First-principles data

RbCdBiBr₆ in P312, no. 149 was studied in DFT (PBEsol), where its stiffness matrix element C33 equals 9.21 GPa, its stiffness matrix element C44 equals 5.07 GPa, its isotropic Poisson ratio (VRH) equals 0.333, its polycrystalline longitudinal sound velocity equals 1.998 km s⁻¹, its polycrystalline shear wave velocity equals 1.000 km s⁻¹ and its θ_D from elastic constants equals 99.44 K.

Within HSE06 hybrid DFT, Ni₅GaP in P4/mmm, no. 123 is found to have a stiffness matrix element C33 of 318.4 GPa, a stiffness matrix element C44 of 107.3 GPa, an isotropic Poisson ratio (VRH) of 0.289, a polycrystalline longitudinal sound velocity of 6.351 km s⁻¹, a polycrystalline shear wave velocity of 3.462 km s⁻¹ and a θ_D from elastic constants of 513.4 K.